Relaxed structures from a DFT study of H2 adsorbed on bare rutile TiO2(110)

They can include metastable forms and reference structures, such as a clean host or a free molecule. Learned potentials proposed many of the starting structures, and made any amorphous part.

A slab (H14O78Ti36), relaxed in r2SCAN+rVV10 with the first 54 atoms held:
128
Lattice="10.9719 0 0 3.3121 10.4601 0 0 0 27" pbc="T T F"
H 0.693 0.504 5
H 3.074 2.247 5
H 5.455 3.991 5
H 7.835 5.734 5
H 10.216 7.477 5
H 12.597 9.221 5
H 6.201 1.511 5.433
O 2.484 1.582 5.391
O 4.865 3.325 5.391
H 8.581 3.255 5.433
H 10.962 4.998 5.433
O 7.245 5.068 5.391
H 2.371 6.741 5.433
O 9.626 6.812 5.391
H 4.751 8.485 5.433
O 12.007 8.555 5.391
H 7.132 10.228 5.433
O 3.415 10.299 5.391
O 6.676 0.872 6.001
O 9.057 2.615 6.001
O 11.438 4.358 6.001
O 2.846 6.102 6.001
O 5.227 7.845 6.001
O 7.608 9.588 6.001
Ti 0 0 7.27
Ti 5.486 0 7.27
O 9.032 0.152 7.27
O 4.321 1.591 7.27
Ti 2.381 1.743 7.27
Ti 7.867 1.743 7.27
O 11.413 1.895 7.27
O 6.701 3.335 7.27
Ti 4.761 3.487 7.27
Ti 10.247 3.487 7.27
O 2.821 3.639 7.27
O 9.082 5.078 7.27
Ti 1.656 5.23 7.27
Ti 7.142 5.23 7.27
O 5.202 5.382 7.27
O 11.463 6.821 7.27
Ti 4.037 6.973 7.27
Ti 9.523 6.973 7.27
O 7.583 7.125 7.27
O 2.871 8.565 7.27
Ti 6.417 8.717 7.27
Ti 11.903 8.717 7.27
O 9.963 8.869 7.27
O 5.252 10.308 7.27
O 6.676 0.872 8.538
O 9.057 2.615 8.538
O 11.438 4.358 8.538
O 2.846 6.102 8.538
O 5.227 7.845 8.538
O 7.608 9.588 8.538
O 2.398 1.728 9.308
O 4.783 3.475 9.306
O 7.162 5.218 9.308
O 9.542 6.96 9.306
O 11.927 8.707 9.308
O 3.333 10.448 9.312
Ti 1.227 0.83 10.478
Ti 3.609 2.576 10.462
Ti 5.992 4.32 10.469
Ti 8.373 6.064 10.469
Ti 10.756 7.809 10.462
Ti 13.138 9.553 10.478
O 8.644 0.693 10.556
O 4.74 1.03 10.562
O 11.024 2.436 10.556
O 7.12 2.773 10.562
O 2.433 4.179 10.551
O 9.501 4.517 10.562
O 4.814 5.922 10.552
O 11.882 6.26 10.562
O 7.195 7.666 10.552
O 3.291 8.003 10.567
O 9.576 9.409 10.551
O 5.671 9.746 10.567
Ti 6.708 0.838 10.686
Ti 9.089 2.582 10.687
Ti 11.47 4.325 10.686
Ti 2.878 6.068 10.686
Ti 5.26 7.811 10.687
Ti 7.64 9.555 10.686
O 2.399 1.74 11.841
O 4.776 3.48 11.845
O 7.157 5.223 11.846
O 9.537 6.966 11.845
O 11.914 8.707 11.841
O 3.327 10.453 11.857
O 6.694 0.856 12.529
O 9.073 2.603 12.529
O 11.457 4.344 12.529
O 2.868 6.081 12.529
O 5.252 7.822 12.529
O 7.631 9.569 12.529
Ti 2.399 1.733 13.635
Ti 4.778 3.475 13.639
Ti 7.159 5.219 13.642
Ti 9.541 6.963 13.639
Ti 11.92 8.705 13.635
Ti 3.33 10.449 13.667
O 9.071 0.096 13.95
O 11.466 1.85 13.949
O 2.854 8.585 13.942
O 5.25 10.339 13.941
O 4.312 1.621 13.958
Ti 7.883 1.733 14.013
O 6.691 3.363 13.962
Ti 10.265 3.478 14.013
O 2.872 3.588 13.966
O 9.069 5.105 13.962
Ti 1.674 5.218 14.016
O 5.251 5.33 13.971
O 11.449 6.847 13.958
Ti 4.055 6.959 14.013
O 7.629 7.071 13.971
Ti 6.438 8.704 14.013
O 10.009 8.814 13.966
Ti 8.816 10.448 14.016
O 6.695 0.86 15.077
O 9.085 2.589 15.077
O 11.455 4.345 15.077
O 2.862 6.094 15.078
O 5.232 7.85 15.078
O 7.622 9.579 15.078
H 10.768 0.296 16.077
H 3.552 10.15 16.08
